MgCl2(0001) [P-3m1]/GaPO4(0001) [P3121] heterostructure by r2SCAN+rVV10 with HSE06 band edges -> hole barrier from MgCl2 into GaPO4 -0.669 eV, electron barrier from GaPO4 into MgCl2 -0.380 eV
rock-salt zinc sulfide by r²SCAN -> calculated band-gap energy 0.13 eV; vs experimental value: ZnS (phase not stated): band gap = 3.54 eV (300 K, direct)
1L-In2Se3-oct/1L-InSe by r2SCAN+rVV10 -> interfacial binding energy (E_b) 12.0 meV/Å², vertical distance between the layers 3.52 Å, interface dipole 0.123 eV
film of BeF2(10-10) [P3121] on GeO2(101) [P42/mnm] by r2SCAN+rVV10 -> ideal work of separation 1.98 J/m², shortest nearest-neighbor distance across the interface 1.59 Å
Hf4Os3Zn [No. 166] by r²SCAN -> magnetization M 0.00 μB per atom
InAs/GaAs1−xSbx (x = 0.9375) heterojunction, coherently strained to (001)-oriented InAs by HSE06 + spin-orbit coupling -> electron barrier from InAs into GaAs0.0625Sb0.9375 0.802 eV, hole barrier from InAs into GaAs0.0625Sb0.9375 -0.555 eV, calculated bandgap of InAs 0.300 eV, calculated bandgap of GaAs0.0625Sb0.9375 0.548 eV
film of CdF2(110) [Fm-3m] on AuBr(001) [P42/ncm] by r2SCAN+rVV10 -> ideal work of separation 0.281 J/m², shortest nearest-neighbor distance across the interface 2.89 Å, interface dipole 0.204 eV
Fm-3m RbCl(100) on Fm-3m KBr(100), fit 2 by r2SCAN+rVV10 with HSE06 band edges -> hole barrier from RbCl into KBr -0.724 eV, electron barrier from KBr into RbCl 0.0520 eV